Computed values

| crystal | case | theory | remark | relative enthalpy at 298 K (vs. separated reactants) [kJ mol⁻¹] |
|---|---|---|---|---|
| product complex of the gas-phase protolysis Ir(MeCp)(chd) + CH3OH → Ir(CH3O)(chd) + MeCpH | singlet; MeCpH: 1-methylcyclopentadiene, chd: 1,3-cyclohexadiene | PW6B95-D3(BJ)//ωB97X-D3(BJ) | not checked against measurements | 91.5 |
| product adduct in the gas-phase ligand-exchange reaction of NbF5 with AlI3 to give NbF4I and AlFI2 | singlet spin state | PBE0-D3(BJ)//ωB97X-D3(BJ) | not checked against measurements | -110.2 |
| the product complex of the gas-phase abstraction NiCl2 + H → NiCl + HCl | doublet | PW6B95-D3(BJ)//ωB97X-D3(BJ) | not checked against measurements | -156.6 |
| intermediate of the gas-phase ligand exchange Ni(CH2CHCH2)Cp + Al(CH3)3 → Ni(CH3)Cp + Al(CH2CHCH2)(CH3)2 | singlet, both breaking and forming bonds present | r²SCAN-D4//ωB97X-D3(BJ) | not checked against measurements | -8.0 |
| reactant-side complex (gas-phase ligand exchange, WOCl4 + BH3 → WH(O)Cl3 + BH2Cl) | singlet spin state | PW6B95-D3(BJ)//ωB97X-D3(BJ) | not checked against measurements | -60.3 |
| intermediate in the gas-phase ligand metathesis TaCl5 + AlH3 → TaHCl4 + AlH2Cl | singlet, both breaking and forming bonds present | r²SCAN-D4//ωB97X-D3(BJ) | not checked against measurements | -128.0 |
| intermediate of the gas-phase ligand exchange Cu(iPr-amd) + AlH3 → CuH + AlH2(iPr-amd) | singlet, with both the old and the new bonds; iPr-amd: N,N'-diisopropylacetamidinate | ωB97M-V//ωB97X-D3(BJ) | not checked against measurements | -271.5 |
| the reactant complex of the gas-phase protolysis Al(CH3CH(CH3)O)(CH3)2 + N2H4 → Al(NH2NH)(CH3)2 + CH3CH(CH3)OH | singlet | PBE0-D3(BJ)//ωB97X-D3(BJ) | not checked against measurements | -109.6 |
| pre-reactive complex in the gas-phase reaction of Al(CH3)3 with HOSiH2OSiH2OH to give Al(OSiH2OSiH2OH)(CH3)2 and CH4 | singlet; path: proton relay through the neighboring OH; second reactant: a molecular model of a pair of neighbouring silanols; surface modeled: silica | ωB97M-V//ωB97X-D3(BJ) | not checked against measurements | -78.7 |
| reactant complex of the gas-phase oxygen transfer Ru(tmm)(CO)2 + N2O → RuO(tmm)(CO)2 + N2 | singlet; tmm: trimethylenemethane | PBE0-D3(BJ)//ωB97X-D3(BJ) | not checked against measurements | -75.6 |
| reactant-side complex (gas-phase ligand exchange, RuF5 + SiH2Cl2 → RuClF4 + SiH2ClF) | S = 3/2 | PW6B95-D3(BJ)//ωB97X-D3(BJ) | not checked against measurements | -83.7 |
| intermediate in the gas-phase ligand metathesis Al(CH3)2Cl + AlI3 → Al(CH3)2I + AlClI2 | singlet, both breaking and forming bonds present | PW6B95-D3(BJ)//ωB97X-D3(BJ) | not checked against measurements | -123.7 |
| product complex of the gas-phase silylation Rh(C2H4)2(acac) + Si2H6 → Rh(C2H4)2(SiH3) + SiH3OC(CH3)(CHC(CH3)(O)) | singlet; acac: acetylacetonate | ωB97M-V//ωB97X-D3(BJ) | not checked against measurements | -128.0 |
| gas-phase adduct of Ru(CO)3 with CH3OH preceding oxidative addition to form RuH(CH3O)(CO)3 | singlet spin state | ωB97M-V//ωB97X-D3(BJ) | not checked against measurements | -105.0 |
| pre-reactive complex of Mo(CO)5 and C6H5OH leading to MoH(OC6H5)(CO)5 in the gas phase | singlet; second reactant: a molecular model of a phenolic hydroxyl; surface modeled: an oxidised carbon mask, or a resist | PBE0-D3(BJ)//ωB97X-D3(BJ) | not checked against measurements | -85.3 |
| product complex of the gas-phase reaction Zr(N(CH3)2)4 + SiH(NH2)3 → ZrH(N(CH3)2)3 + Si(NH2)3(N(CH3)2) | singlet; second reactant: a molecular model of a hydride on nitride; surface modeled: silicon nitride | ωB97M-V//ωB97X-D3(BJ) | not checked against measurements | -58.3 |